Task: estimate the SevenNet-0+D3(BJ) (machine-learned potential) result for SbAs7O12 [P1] (remark: without LO-TO splitting).
Answer: ω_max(Γ) 698 1/cm

Q: What does DFT-LDA give for Mn4SnC2As [P-6m2] (remark: not the ground state)?
A: The heat of formation is -0.05 eV/atom.

Q: What does DFT-LDA give for Cd4Sn2STe5 [P3m1]?
A: The heat of formation is -0.30 eV/atom.

Task: estimate the MACE-MPA-0 (machine-learned potential) result for Ba2FeF6 [I4/mmm] (remark: doubtful: it relaxed to a cell whose proportions differ from the given one's by over 8%).
Answer: B_0 55 GPa

Task: estimate the vdW-DF2 result for Fe5CoRh2 [P4/mmm].
Answer: electronic DOS in a window of about ±0.4 eV centered on the Fermi energy 0.956 states/eV per atom, electron spin polarization in an energy window around E_F -42.45 % and largest local magnetic moment (spin contribution) 2.783 μ_B

Q: What does PET-OMat-S (machine-learned potential) give for HgSnSe [P4/nmm] (remark: doubtful: it relaxed to a cell whose proportions differ from the given one's by over 8%)?
A: The atomic volume is 31.6 Å³/atom.

Q: What does WC give for Zn2SnGeN4 [Pmn21] (remark: doubtful: it includes the strain energy of another functional's geometry)?
A: The heat of formation is -0.30 eV/atom.

Task: estimate the r2SCAN meta-GGA result for B19 MgCd.
Answer: B_0 51 GPa

Task: estimate the mBEEF result for BiSeI [P21/m] (-1% biaxial strain in the (100) plane).
Answer: electron effective mass 0.28 m0

Q: What does LAK give for Re3Si [Pm-3n]?
A: The electronic DOS in a window of about ±0.2 eV centered on the Fermi energy is 0.837 states/eV per atom.

Q: What does DFT (PBEsol) give for Ca2Bi2O7 [C2/m]?
A: The atomic volume is 17.4 Å³/atom.

Task: estimate the MACE-MPA-0 (machine-learned potential) result for Co12Ag3Pd [P-6m2].
Answer: B_0 161 GPa

Task: estimate the DFT (PBEsol) result for NiCu6 [Fmmm] (remark: doubtful: the cells may differ in a second way, such as a distortion that only some of them made, so their differences needn't come from the stated change).
Answer: heat of formation 0.04 eV/atom

Q: What does DFT (PBEsol) give for Mg2CdZn2Se5 [I-4m2] (+2.4% uniaxial strain along [100])?
A: The direction-averaged hole mass m_h (harmonic mean) is 0.342 m0, the strain energy is 2.304 meV per atom and the uniaxial stress (tension positive) is 1.278 GPa.

Q: What does SOGGA11 give for ZnHg2S2Se [Cmc2_1]?
A: The electron effective mass is 0.10 m0.

Task: estimate the r2SCAN meta-GGA result for SrLi2SiTe4 [P-42_1m].
Answer: total energy with respect to the I-42m-ordered phase 301.2 meV per atom

Q: What does TM give for Fe2CoNiB4 [Cm]?
A: The electronic DOS in a window of about ±0.4 eV centered on the Fermi energy is 0.426 states/eV per atom, the electron spin polarization in an energy window around E_F is -7.79 % and the largest local magnetic moment (spin contribution) is 1.054 μ_B.

Task: estimate the r2SCAN meta-GGA result for Y2Pt6Al [C2/m] (-0.75% biaxial strain in the (001) plane).
Answer: electronic DOS in a window of about ±0.2 eV centered on the Fermi energy 0.426 states/eV per atom, strain energy 1.975 meV per atom and mean in-plane stress (negative in compression) -2.402 GPa

Task: estimate the r2SCAN meta-GGA result for K2SrPbI6 [Fm-3m] (remark: doubtful).
Answer: direction-averaged hole mass m_h (harmonic mean) 0.939 m0

Q: What does HSE12 give for YFeCd5 [P4/mmm] (remark: not the ground state)?
A: The calculated band-gap energy is 0.00 eV.

Task: estimate the HSE06 hybrid DFT result for CsAlS2 [C2/c] (-2.25% uniaxial strain along [010]).
Answer: calculated band-gap energy 4.56 eV

Q: What does SevenNet-l3i5 (machine-learned potential) give for CeNiAl [P-62m]?
A: The atomic volume is 18.5 Å³/atom.

Q: What does rVV10 give for CaH2S2 [P-3m1]?
A: The calculated E_g^dir is 3.665 eV.

Task: estimate the DFT (PBEsol) result for TaRuCo2 [I4/mmm] (-1.6% biaxial strain in the (001) plane).
Answer: electronic DOS in a window of about ±0.2 eV centered on the Fermi energy 0.844 states/eV per atom, avg. Fermi velocity v_F 3.017 10⁵ m/s, strain energy 10.27 meV per atom and mean in-plane stress (negative in compression) -8.274 GPa

Task: estimate the DFT-LDA result for KScIn2Br6 [R3].
Answer: direction-averaged hole mass m_h (harmonic mean) 1.425 m0

Q: What does DFT (PBEsol) give for Si2SO3 [C2] (C2 order with 54% unlike pairs)?
A: The atomic volume is 16.7 Å³/atom.

Task: estimate the r2SCAN meta-GGA result for K2HgTiSe4 [I-42m].
Answer: electron effective mass 2.74 m0

Task: estimate the HSE06 hybrid DFT result for Pt3Ir2Al [Cmmm].
Answer: calculated band-gap energy 0.00 eV

Task: estimate the DFT (PBEsol) result for CsAsO2 [P3121].
Answer: electron effective mass 0.57 m0

Q: What does r2SCAN meta-GGA give for Li2FeGaF7 [Imma]?
A: The calculated band gap on the k-point mesh, which may exceed the true gap (0 if below 0.1 eV) is 1.28 eV.

Task: estimate the r2SCAN meta-GGA result for NaLaZr2O6 [Pmn2_1].
Answer: electron effective mass 1.02 m0

Q: What does DFT (PBEsol) give for MgSe2 [R-3m]?
A: The electronic DOS in a window of about ±0.2 eV centered on the Fermi energy is 0.120 states/eV per atom.